{"compound": "Sr2MnSi2O7", "space_group": "P-421m", "method": "r2SCAN+U", "nearest-neighbour bond length d(Si–O) [Å]": 1.60, "nearest-neighbour bond length d(Mn–O) [Å]": 2.03, "nearest-neighbour bond length d(Sr–O) [Å]": 2.56}
{"compound": "YPt2B2C", "space_group": "I4/mmm", "method": "PBEsol+SOC", "critical temperature T_c (Coulomb pseudopotential μ* = 0.10) [K]": 21, "critical temperature T_c (Coulomb pseudopotential μ* = 0.16) [K]": 15}
{"compound": "triclinic PdInF₆", "space_group": "P1̄, no. 2", "system": "at 300 K", "method": "r2SCAN", "lattice thermal conductivity along the a axis [W/m-K]": 4.4, "lattice thermal conductivity κ_l in the b direction [W/m-K]": 5.5, "c-axis phonon thermal conductivity k_ph [W/m-K]": 6.5}
{"compound": "monoclinic KYbSiS₄", "space_group": "P2₁, no. 4", "method": "r2SCAN", "Si a-axis RMS displacement at 298 K [Å]": 0.093, "root mean square displacement (RMSD) of Si along the crystallographic b axis at 298 K [Å]": 0.101, "√⟨u_c²⟩ of Si at 298 K [Å]": 0.107, "S a-axis RMS displacement at 298 K [Å]": 0.108, "root mean square displacement (RMSD) of S along the crystallographic b axis at 298 K [Å]": 0.119, "√⟨u_c²⟩ of S at 298 K [Å]": 0.118}
{"compound": "MgSbAsO6", "space_group": "P-31c", "method": "r2SCAN", "√⟨u²⟩ per Cartesian component for Mg at 298 K [Å]": 0.079, "√⟨u²⟩ per Cartesian component for Sb at 298 K [Å]": 0.058, "√⟨u²⟩ per Cartesian component for As at 298 K [Å]": 0.056, "√⟨u²⟩ per Cartesian component for O at 298 K [Å]": 0.070}
{"compound": "triclinic VP₂S₆", "space_group": "P1, no. 1", "method": "r2SCAN+rVV10 and HSE06", "remark": "signs depend on the cell's orientation", "piezoelectric modulus e11 [C/m2]": 0.01, "piezoelectric modulus e12 [C/m2]": -0.06, "piezoelectric modulus e13 [C/m2]": -0.05, "piezoelectric modulus e14 [C/m2]": 0.02, "piezoelectric modulus e15 [C/m2]": 0.08, "piezoelectric modulus e16 [C/m2]": -0.26}
{"compound": "Ba2Si", "space_group": "Pnma", "system": "at 300 K", "method": "r2SCAN", "intragrain lattice thermal conductivity along a for a grain size of 100 nm [W/m-K]": 0.80, "lattice thermal conductivity along the b axis within a single 100 nm grain [W/m-K]": 0.88, "single-grain lattice thermal conductivity κ_l (c axis, 100 nm grain) [W/m-K]": 0.82}
{"compound": "rhombohedral LuHCl", "space_group": "R3̄m, no. 166", "method": "r2SCAN", "ω_p [eV]": 1.5, "r.m.s. band velocity at the Fermi level [×10⁶ m/s]": 0.29, "logarithmic average phonon frequency ω_log [meV]": 12, "ħω̄_2 [meV]": 36, "λ⟨ω²⟩ [meV²]": 260, "λ-weighted median phonon energy [meV]": 11}